{"formula": "aluminum nitride (AlN)", "case": "Ta at the Al position (Ta_Al), charge +2, atom: Al with 4 N at 1.85 to 1.96 Å, 3.1 Å from the defect", "xc": "PBEsol ΔSCF on r2SCAN geometries", "remark": "such values missed their lab check, which had only other elements", "core-level Al 2p binding-energy shift (relative to the perfect crystal) [eV]": 1.10}
{"formula": "amorphous Al2O3 on amorphous Si3N4", "case": "Al atom (bonded to 3 O at 1.77 to 1.89 Å and 1 N at 1.83 Å; 0.4 Å into the amorphous Al2O3 from the interface) in a stack", "xc": "HSE06 ΔSCF", "remark": "atoms' shifts narrowly missed their lab check; one small model of the interface; the frozen core made Al's shifts 12% off in test molecules", "core-level Al 2p binding-energy shift (relative to the mean line inside the amorphous Al2O3) [eV]": -0.56}